H solute at the (213̄1) twin boundary in hexagonal close-packed Ru, one solute per 0.93 nm² of boundary area
functional: GGA-PBEsol
remark: only its sign in r2SCAN was checked against measurements
free-surface minus interface segregation energy per solute atom (Rice-Wang, negative = embrittling), with the most stable site on either fracture surface: -0.52 eV